{"formula": "rhombohedral Mg3Ni2In2", "sg": "#166", "xc": "r2SCAN", "elastic stiffness C11 [GPa]": 145, "elastic stiffness C12 [GPa]": 90.4, "elastic stiffness C13 [GPa]": 31.7, "elastic stiffness C33 [GPa]": 108, "elastic stiffness C44 [GPa]": 32.8, "elastic stiffness C14 [GPa]": 3.5}
{"formula": "hexagonal Ag3Au3Zn10", "sg": "#189", "xc": "r2SCAN", "hyperbolic spectral bandwidth Δ(ħω) [eV]": 0.00, "mean interband ε″ (800–2500 nm)": 76}
{"formula": "monoclinic Sr2InWO6", "sg": "#14", "xc": "r²SCAN+U", "rigidity modulus [GPa]": 68.3, "Young's modulus E [GPa]": 179, "Poisson's ratio σ": 0.31, "calculated density [g/cm3]": 7.09, "bulk modulus B [GPa]": 158, "AU": 0.09}
{"formula": "rhombohedral K2Pd3Tl", "sg": "#166", "xc": "r2SCAN", "first-neighbor distance r(Pd–Tl) [Å]": 2.80, "distance between nearest potassium atoms [Å]": 3.24}
{"formula": "FeSnF4", "sg": "P-1", "xc": "r²SCAN+U", "effective mass of electrons [m_0]": 0.65}
{"formula": "tetragonal Na2Ti2Bi2O", "sg": "#139", "xc": "r2SCAN", "formation enthalpy [eV atom⁻¹]": -1.11}
{"formula": "tetragonal HoAgTe2", "sg": "#113", "xc": "r²SCAN+rVV10", "average volume per atom [A^3/atom]": 28.8}
{"formula": "tetragonal Ti4VNi3", "sg": "#123", "xc": "r2SCAN", "first-neighbor distance r(Ti–Ni) [Å]": 2.59, "first-neighbor distance r(Ti–V) [Å]": 2.70}
{"formula": "CeHBr", "sg": "R-3m", "xc": "r²SCAN+rVV10", "first-neighbor distance r(Ce–H) [Å]": 2.36, "first-neighbor distance r(Ce–Br) [Å]": 3.02}
{"formula": "hexagonal LaRuAl3", "sg": "#194", "xc": "r2SCAN", "avg. Bader charge (La) [e]": 1.25, "avg. Bader charge (Ru) [e]": -3.87, "avg. Bader charge (Al) [e]": 0.87}
{"formula": "monoclinic Ti3Nb4Mo2", "sg": "#12", "xc": "r2SCAN", "3d-projected local density of states at the Fermi level per eV per titanium atom": 1.04, "4d-projected local density of states at the Fermi level per eV per niobium atom": 0.99, "4d-projected local density of states at the Fermi level per eV per molybdenum atom": 0.61}
{"formula": "tetragonal NbV5Ir2", "sg": "#115", "xc": "r2SCAN", "unscreened Drude plasma frequency ħω_p [eV]": 3.94, "lowest bulk plasmon energy [eV]": 10.56, "negative of the ratio of the real to the imaginary part of the permittivity at 633 nm": 0.12, "solar absorptivity of the opaque material [%]": 34, "visible light transmission (VLT) through a 10 nm film [%]": 11, "hyperbolic spectral bandwidth Δ(ħω) [eV]": 0.00}
{"formula": "monoclinic Cu6Au3Ge", "sg": "#11", "xc": "r2SCAN", "electronic DOS at the Fermi energy [per eV per atom]": 0.28}
{"formula": "CuSc5Te8", "sg": "F-43m", "xc": "r²SCAN+rVV10", "principal EFG component Vzz at the Cu site [×10²¹ V/m²]": 0.00}
{"formula": "tetragonal TmCu4Al8", "sg": "#139", "xc": "r2SCAN", "ε2^inter(0.5 eV)": 80, "ε2^inter(0.75 eV)": 78, "ε2^inter(1 eV)": 56, "ε2^inter(1.25 eV)": 51, "ε2^inter(1.5 eV)": 41, "ε2^inter(2 eV)": 34}
{"formula": "orthorhombic FeNbMo2Se8", "sg": "#25", "xc": "r²SCAN+rVV10", "number of 3d electrons per iron atom in filled states": 6.7, "mean energy of the filled iron 3d states measured from the Fermi level [eV]": -2.52, "number of 4d electrons per niobium atom in filled states": 4.1, "number of 4d electrons per molybdenum atom in filled states": 5.2, "mean energy of the filled molybdenum 4d states measured from the Fermi level [eV]": -3.05, "number of 4p electrons per selenium atom in filled states": 4.2}
{"formula": "tetragonal Fr2MnBr5", "sg": "#107", "xc": "r²SCAN+U+rVV10", "Mn-site μ_spin magnitude (incl. SOC) [Bohr magnetons]": 3.98, "net spin moment with SOC [μB per formula unit]": 4.01}
{"formula": "monoclinic Hg(AsF6)Cl", "sg": "#5", "xc": "r2SCAN", "avg. Bader charge (Hg) [e]": 1.17, "avg. Bader charge (As) [e]": 3.26, "avg. Bader charge (Cl) [e]": -0.31, "avg. Bader charge (F) [e]": -0.68}
{"formula": "MgNiGe", "sg": "Pnma", "xc": "r2SCAN", "K0 [GPa]": 107}
{"formula": "tetragonal Ti5NbIn4", "sg": "#123", "xc": "r2SCAN", "total magnetic moment per atom [μ_B/atom]": 0.13}
{"formula": "orthorhombic Cs2VBr4Cl2", "sg": "#69", "xc": "r²SCAN+U+rVV10 shifted to the HSE06 gap", "n∞": 2.02, "electronic contribution to the dielectric constant": 4.09, "n at 589 nm": 2.59, "Δn(λ → ∞)": 0.083, "birefringence at 589 nm": 0.453, "lowest photon energy with direct absorption coefficient α_dir ≥ 1 μm⁻¹ [eV]": 2.05}
{"formula": "hexagonal Zr9Al4O3", "sg": "#194", "xc": "r2SCAN", "4d-projected local density of states at the Fermi level per eV per zirconium atom": 0.99, "3p-projected local density of states at the Fermi level per eV per aluminum atom": 0.22, "2p-projected local density of states at the Fermi level per eV per oxygen atom": 0.087}
{"formula": "monoclinic C5H8AgBrN2", "sg": "#12", "xc": "r²SCAN with spin–orbit coupling", "VB spin splitting [meV]": 0.00, "spin-splitting coefficient αVB [eV Å]": 0.00, "CB spin splitting [meV]": 0.00, "conduction-band spin-splitting coefficient α [eV Å]": 0.00}
{"formula": "orthorhombic Ti3PdZn2", "sg": "#47", "xc": "r2SCAN", "elastic stiffness C11 [GPa]": 215, "elastic stiffness C12 [GPa]": 111, "elastic stiffness C13 [GPa]": 52.7, "elastic stiffness C22 [GPa]": 173, "elastic stiffness C23 [GPa]": 119, "elastic stiffness C33 [GPa]": 208}